Calculated properties

Q: What does TM give for the Sr-Rh compound Sr2Rh (space group Fm-3m) (remark: doubtful: the average over energy may be far from the value at the Fermi level itself, and can even change the other way)?
A: The density of states within about 0.2 eV of the Fermi level is 0.981 states/eV per atom.

Task: estimate the SCAN+rVV10 result for Ta4Ti3 (space group P6/mmm).
Answer: density of states within about 0.2 eV of the Fermi level 1.506 states/eV per atom

Task: estimate the DFT-LDA result for the barium strontium silicide BaSrSi4 (space group Immm).
Answer: density of states within about 0.2 eV of the Fermi level 0.506 states/eV per atom

Task: estimate the DFT-LDA result for the calcium indium silicide CaIn2Si2 (space group P-3m1).
Answer: density of states within about 0.2 eV of the Fermi level 0.150 states/eV per atom

Q: What does vdW-DF-cx give for the Ni-Cu-Sn compound NiCu5Sn2 (space group Amm2)?
A: The density of states within about 0.2 eV of the Fermi level is 0.369 states/eV per atom.

Task: estimate the r²SCAN result for the Rh-Cu-Zn compound RhCu2Zn3 (space group P4/mmm).
Answer: density of states within about 0.2 eV of the Fermi level 0.280 states/eV per atom, Drude plasma energy (mean over directions) 6.840 eV, Drude plasma energy (in the basal plane) 6.821 eV, Drude plasma energy (along c) 6.879 eV, resistivity times mean free path, ρλ (mean over directions) 9.949 10⁻¹⁶ Ω m² and resistivity times mean free path, ρλ (in the basal plane) 9.802 10⁻¹⁶ Ω m²

Q: What does AM05 give for the Ag-Ru compound Ag2Ru5 (space group I4/mmm)?
A: The density of states within about 0.2 eV of the Fermi level is 1.034 states/eV per atom.

Task: estimate the r2SCAN+D3(BJ) result for the Ti-Nb-V-W compound TiNbVW (space group F-43m).
Answer: density of states within about 0.2 eV of the Fermi level 1.577 states/eV per atom and mean Fermi velocity 3.934 10⁵ m/s

Q: What does HSE12s give for the hafnium zirconium oxide Hf2Zr2O (space group P-3m1)?
A: The density of states within about 0.2 eV of the Fermi level is 0.549 states/eV per atom.

Task: estimate the r2SCAN+D3(BJ)-ATM result for Ba4Pt (space group Pm-3m).
Answer: density of states within about 0.2 eV of the Fermi level 0.746 states/eV per atom

Task: estimate the WC result for CaCuF6 (space group R-3) (remark: doubtful: the average over energy may be far from the value at the Fermi level itself, and can even change the other way).
Answer: density of states within about 0.2 eV of the Fermi level 0.650 states/eV per atom

Task: estimate the optB88-vdW result for Cl1 O6 Rb2 Sc1 (space group Fm-3m).
Answer: density of states within about 0.2 eV of the Fermi level 0.843 states/eV per atom

Task: estimate the DFT-LDA result for the Pt-Co-Al compound Pt2CoAl3 (space group P4/mmm) ([110] axis strained uniaxially by -0.75%).
Answer: density of states within about 0.2 eV of the Fermi level 0.511 states/eV per atom

Task: estimate the SOGGA result for the Ti-Pd-Rh-Ga compound TiPdRhGa (space group I-4m2).
Answer: density of states within about 0.2 eV of the Fermi level 0.490 states/eV per atom and mean Fermi velocity 2.261 10⁵ m/s

Q: What does GGA-PBEsol give for the Rh-Cu compound RhCu (space group P4mm)?
A: The density of states within about 0.2 eV of the Fermi level is 1.185 states/eV per atom, the shear modulus (Hill average) is 83.68 GPa, the Young's modulus (Hill average) is 222.6 GPa, the elastic constant C11 is 333.7 GPa, the elastic constant C12 is 154.0 GPa and the elastic constant C13 is 191.9 GPa.

Q: What does HSE12s give for C3 Si5 (space group R3m) ([0001] axis strained uniaxially by -2%)?
A: The density of states within about 0.2 eV of the Fermi level is 0.129 states/eV per atom.

Q: What does AM05 give for the strontium gallium arsenide Sr3Ga2As4 (space group C2/m)?
A: The density of states within about 0.2 eV of the Fermi level is 0.097 states/eV per atom.

Q: What does DFT-LDA give for Ca1 La1 Mg1 O6 W1 (space group Cm)?
A: The density of states within about 0.2 eV of the Fermi level is 0.481 states/eV per atom.

Q: What does HSE give for In3AlNSb3 (space group Amm2) (+3% shear strain between [010] and [001])?
A: The density of states within about 0.2 eV of the Fermi level is 0.151 states/eV per atom, the energy relative to the unstrained cell is 2.468 meV/atom and the shear stress is 0.906 GPa.

Task: estimate the r²SCAN result for TaV2 Laves phase (space group Fd-3m).
Answer: density of states within about 0.2 eV of the Fermi level 1.569 states/eV per atom

Q: What does GGA-PBEsol give for Au4Pd3 (space group I4/mmm) (on the lattice of Au4Cu3)?
A: The density of states within about 0.2 eV of the Fermi level is 0.658 states/eV per atom.

Task: estimate the optB88-vdW result for Ag1 Ge1 S2 Se1 (space group C2/m) ((001) in-plane biaxial strain of +3%, no out-of-plane cell relaxation).
Answer: density of states within about 0.2 eV of the Fermi level 0.636 states/eV per atom

Task: estimate the GGA-PBEsol result for GaSb (space group R-3m) (+2% uniaxial strain along [0001]).
Answer: density of states within about 0.2 eV of the Fermi level 0.062 states/eV per atom, energy relative to the unstrained cell 3.154 meV/atom and uniaxial stress, positive in tension 1.743 GPa

Q: What does rev-vdW-DF2 give for the Hf-Ta compound HfTa4 (space group C2/m)?
A: The density of states within about 0.2 eV of the Fermi level is 1.487 states/eV per atom.

Task: estimate the HSE result for the Y-Cu-Zn compound YCuZn (space group Cmcm).
Answer: density of states within about 0.2 eV of the Fermi level 0.445 states/eV per atom

Q: What does DFT-LDA give for the V-Pd-Pt compound VPd2Pt (space group P4/mmm)?
A: The density of states within about 0.2 eV of the Fermi level is 1.072 states/eV per atom, the mean Fermi velocity is 2.330 10⁵ m/s, the spin polarisation near the Fermi level is 84.32 % and the largest spin moment on one atom is 1.150 μB.

Task: estimate the WC result for L12 Pt3Ag (space group Pm-3m) (+1.6% uniaxial strain along [001], other dimensions held) (remark: doubtful).
Answer: density of states within about 0.2 eV of the Fermi level 0.963 states/eV per atom

Q: What does optB88-vdW give for MnP-type WP?
A: The density of states within about 0.2 eV of the Fermi level is 0.433 states/eV per atom.

Q: What does DFT-LDA give for the Cd-Pt-Ag compound Cd6PtAg (space group Amm2)?
A: The density of states within about 0.2 eV of the Fermi level is 0.287 states/eV per atom.

Q: What does DFT-LDA give for the Zn-Ag-Cu compound ZnAgCu (space group I4mm)?
A: The density of states within about 0.2 eV of the Fermi level is 0.281 states/eV per atom and the mean Fermi velocity is 11.14 10⁵ m/s.

Q: What does GGA-PBEsol give for the vanadium chromium boride VCr3B2 (space group Fmm2) ([001] axis strained uniaxially by +1.6%)?
A: The density of states within about 0.2 eV of the Fermi level is 0.831 states/eV per atom, the energy relative to the unstrained cell is 3.271 meV/atom and the uniaxial stress, positive in tension is 6.945 GPa.

Q: What does r²SCAN give for the Rh-Ni compound Rh3Ni2 (space group C2/m)?
A: The density of states within about 0.2 eV of the Fermi level is 1.525 states/eV per atom.